{"compound": "TiV₂WN₄", "space_group": "Pmm2, orthorhombic", "system": "(001) in-plane biaxial strain of +1.6%", "method": "PBE", "strain energy [meV/atom]": 10.86, "mean in-plane stress σ∥ (positive = tensile) [GPa]": 11.55}